HSE06 hybrid DFT predicts that BaNa4P2 in No. 166 has a computed band gap of 1.56 eV.
DFT-LDA gives La2MgO2 in I4/mmm an electronic DOS in a window of about ±0.2 eV centered on the Fermi energy of 0.730 states/eV per atom.
PET-MAD-S 1.6+D3(BJ) (machine-learned potential) gives YFCl2 in P63/mmc a minimum optical phonon frequency ω_min at the Γ point (imaginary modes negative) of 23.38 cm^-1.
HSE06 hybrid DFT predicts that SnHgCu2S2Se2 in No. 42 has an enthalpy of formation of -0.40 eV atom⁻¹.
rVV10+U predicts that Ba2HoSbO6 in Fm-3m (remark: not the ground state; doubtful: the run may have ended in a false, metastable or unconverged electronic or spin state) has a largest atomic spin magnetic moment of 3.804 Bohr magnetons.
GGA-PBEsol predicts that PbHgCu2S4 in No. 121 has a bulk elastic modulus of 69 GPa.
PET-OMat-S (machine-learned potential) gives RuTa5 in No. 12 (remark: without LO-TO splitting) a highest-frequency Γ mode without LO–TO splitting of 193 cm^-1.
HSE06 hybrid DFT gives BeZn4S4Te in R3m an average electron effective mass of 0.21 m₀.
GGA-PBEsol predicts that LaRbF4 in No. 123 has a C33 of 82.35 GPa, a C44 of 20.23 GPa, a Voigt-Reuss-Hill Poisson ratio ν_VRH of 0.294, a vL (polycrystal) of 4.482 km/s, a transverse elastic wave velocity in the polycrystal of 2.421 km/s and an elastic-constant Debye temperature TD of 307.3 K.
GGA-PBEsol predicts that HgZnAu4Cd2Ba2 in No. 21 has a polycrystalline shear modulus in the Voigt-Reuss-Hill approximation of 15.21 GPa, a Young's modulus E in the Hill approximation of 42.23 GPa, a Voigt-Reuss-Hill Poisson ratio ν_VRH of 0.388, a vL (polycrystal) of 2.796 km/s, a transverse elastic wave velocity in the polycrystal of 1.196 km/s and an elastic-constant Debye temperature TD of 139.0 K.
r2SCAN meta-GGA gives AlTiIn2Sb2P2 in No. 1 a magnetic moment of 0.12 μ_B/atom.
GGA-PBEsol gives Cs2SCl4Br2 in No. 139 an average electron effective mass of 0.52 m₀.
MACE-MPA-0 (machine-learned potential) gives HgRb4P2 in No. 166 (remark: without LO-TO splitting) a highest-frequency Γ mode without LO–TO splitting of 307 cm^-1.
DFT-LDA gives WC-type zirconium monosulfide ((10-10) in-plane biaxial strain of -1%) a minimum optical phonon frequency ω_min at the Γ point (imaginary modes negative) of 333.2 cm^-1.
PET-MAD-S 1.6 (machine-learned potential) gives Sn2Ge5Pb in No. 160 a bulk elastic modulus of 49 GPa.
LDA (VWN) gives MoNb5 in No. 123 a computed band gap of 0.00 eV.
DFT-LDA gives scheelite zirconium germanate a computed band gap of 3.94 eV.
GGA-PBEsol gives InZn2YMg in No. 119 a minimum optical phonon frequency ω_min at the Γ point (imaginary modes negative) of 90.47 cm^-1.
HSE06 hybrid DFT gives WC-type ZrSe in No. 187 a maximum zone-centre vibrational frequency of the computational cell of 257.0 cm^-1.
r2SCAN meta-GGA predicts that Zn4CoMn in No. 123 (uniaxially strained by -1% along [100]) has a magnetic moment of 0.87 μ_B/atom.
optB88-vdW predicts that HfCd3Mg3O8 in No. 12 has a cell volume per atom of 12.6 A^3/atom.
r2SCAN+D3(BJ) predicts that UAg2O4 in No. 139 (remark: without LO-TO splitting) has a highest-frequency Γ mode without LO–TO splitting of 725 cm^-1.
GGA-PBEsol gives MnP-type PdSi in Pnma (-1.2% uniaxial strain along [001]) a minimum optical phonon frequency ω_min at the Γ point (imaginary modes negative) of 92.83 cm^-1.
PBE0 gives CoBr3 in C2/m (on the lattice of RhBr3) a computed band gap of 3.14 eV.